Simulation summary

Calculations on an interstitial O atom near the interface of Al2SiO5 with GaN(0001) (1.3 Å into the GaN from interface 2, the N face, (000-1), of GaN against Al2SiO5, bonded to 4 Ga at charge +2, bonded to 3 Ga at charge -2, Fermi level at the VBM of GaN, against O2 molecules) with HISS (remark: one site in one model; includes a wider rearrangement of the stack; not checked against measurements) yield a formation energy for a defect charge of -1 of 3.55 eV and a formation energy for a defect charge of -2 of 6.43 eV.

With r2SCAN, we obtain for P vacancy near the pseudomorphic In0.5Ga0.5P/GaAs(001) interface (0.7 Å from interface 1 on the In0.5Ga0.5P side, at a site with 3 Ga and 1 In nearest neighbours) (remark: one site in one model; one charge is only metastable; not converged with the cell's size; the same calculation in HSE06 missed its lab check) an E(-1/-2) − EV, with EV of GaAs of 0.98 eV.

Calculations on the reaction Rh(cod)(Cp)* → Rh(Cp)* + cod* on Rh(211) precovered with 7.3 CO per nm² (1.78 nm² cell, cod: 1,5-cyclooctadiene) with RPBE//rev-vdW-DF2 (remark: the barrier may be far too high, as the path may not begin at the reactant's lowest pose; DFT didn't follow the whole path; the clean surface's value is doubtful) yield a transition-state energy relative to that on the clean surface, both referenced to the gas phase of 3.28 eV.

With rev-vdW-DF2, we obtain for the band of the symmetric C-H stretch of CH3 bonded to C (2 modes per cell) at the reacting site after the step ZnEt* → Zn* + Et* (earlier: ZnEt2 dissociates at its bond to Et) on bare Ir(111) (1.0 nm² cell) (remark: such values missed their lab check in r2SCAN+rVV10; the product may have lower forms) a harmonic freq. (intensity-weighted avg.) of 2871 cm^-1.